Calculated properties

Zr5Si3S in P63/mcm was studied in r²SCAN, where its imaginary dielectric function ε_2 (interband only) at 3 eV equals 15 and its imaginary dielectric function ε_2 (interband only) at 5 eV equals 12.

Within r²SCAN, Ga1 Sc1 Zr1 in P63/mmc, hexagonal is found to have an imaginary dielectric function ε_2 (interband only) at 0.5 eV of 40, an imaginary dielectric function ε_2 (interband only) at 0.75 eV of 51, an imaginary dielectric function ε_2 (interband only) at 1 eV of 44, an imaginary dielectric function ε_2 (interband only) at 1.25 eV of 24, an imaginary dielectric function ε_2 (interband only) at 1.5 eV of 21 and an imaginary dielectric function ε_2 (interband only) at 2 eV of 17.

Within r²SCAN, Pd2 Y1 Zn1 in Pmmn, orthorhombic is found to have an imaginary dielectric function ε_2 (interband only) at 0.5 eV of 60, an imaginary dielectric function ε_2 (interband only) at 0.75 eV of 55, an imaginary dielectric function ε_2 (interband only) at 1 eV of 33, an imaginary dielectric function ε_2 (interband only) at 1.25 eV of 24, an imaginary dielectric function ε_2 (interband only) at 1.5 eV of 15 and an imaginary dielectric function ε_2 (interband only) at 2 eV of 9.6.

Ag2 Ga1 Mg1 in P4/mmm, tetragonal was studied in r²SCAN, where its imaginary dielectric function ε_2 (interband only) at 3 eV equals 11 and its imaginary dielectric function ε_2 (interband only) at 5 eV equals 2.4.

Within r²SCAN, Al1 Y2 Zn6 in C2/m, monoclinic is found to have an imaginary dielectric function ε_2 (interband only) at 0.5 eV of 66, an imaginary dielectric function ε_2 (interband only) at 0.75 eV of 61, an imaginary dielectric function ε_2 (interband only) at 1 eV of 45, an imaginary dielectric function ε_2 (interband only) at 1.25 eV of 32, an imaginary dielectric function ε_2 (interband only) at 1.5 eV of 23 and an imaginary dielectric function ε_2 (interband only) at 2 eV of 19.

B1 Co4 Tb1 in P6/mmm, hexagonal was studied in r²SCAN, where its imaginary dielectric function ε_2 (interband only) at 3 eV equals 14 and its imaginary dielectric function ε_2 (interband only) at 5 eV equals 6.8.

Within r²SCAN, Hf3ZrSb2P2 in P3m1 is found to have an imaginary dielectric function ε_2 (interband only) at 0.5 eV of 56, an imaginary dielectric function ε_2 (interband only) at 0.75 eV of 42, an imaginary dielectric function ε_2 (interband only) at 1 eV of 33, an imaginary dielectric function ε_2 (interband only) at 1.25 eV of 28, an imaginary dielectric function ε_2 (interband only) at 1.5 eV of 24 and an imaginary dielectric function ε_2 (interband only) at 2 eV of 13.

Al3 Mn2 in I4/mmm, tetragonal was studied in r²SCAN, where its imaginary dielectric function ε_2 (interband only) at 0.5 eV equals 80, its imaginary dielectric function ε_2 (interband only) at 0.75 eV equals 48, its imaginary dielectric function ε_2 (interband only) at 1 eV equals 39, its imaginary dielectric function ε_2 (interband only) at 1.25 eV equals 36, its imaginary dielectric function ε_2 (interband only) at 1.5 eV equals 36 and its imaginary dielectric function ε_2 (interband only) at 2 eV equals 25.

Pt9 Zn2 Zr1 in P4/mmm, tetragonal was studied in r²SCAN, where its imaginary dielectric function ε_2 (interband only) at 0.5 eV equals 52, its imaginary dielectric function ε_2 (interband only) at 0.75 eV equals 44, its imaginary dielectric function ε_2 (interband only) at 1 eV equals 40, its imaginary dielectric function ε_2 (interband only) at 1.25 eV equals 29, its imaginary dielectric function ε_2 (interband only) at 1.5 eV equals 23 and its imaginary dielectric function ε_2 (interband only) at 2 eV equals 31.

Within r2SCAN+rVV10, inverse perovskite Ba3PbO in Pm-3m, cubic is found to have an imaginary dielectric function ε_2 (interband only) at 3 eV of 8.8 and an imaginary dielectric function ε_2 (interband only) at 5 eV of 4.1.

Al5 Cu1 Sc1 in P4/mmm, tetragonal was studied in r²SCAN, where its imaginary dielectric function ε_2 (interband only) at 3 eV equals 23 and its imaginary dielectric function ε_2 (interband only) at 5 eV equals 7.3.

Ag1 Al2 Zn1 in C2/m, monoclinic was studied in r²SCAN, where its imaginary dielectric function ε_2 (interband only) at 0.5 eV equals 74, its imaginary dielectric function ε_2 (interband only) at 0.75 eV equals 67, its imaginary dielectric function ε_2 (interband only) at 1 eV equals 55, its imaginary dielectric function ε_2 (interband only) at 1.25 eV equals 39, its imaginary dielectric function ε_2 (interband only) at 1.5 eV equals 31 and its imaginary dielectric function ε_2 (interband only) at 2 eV equals 20.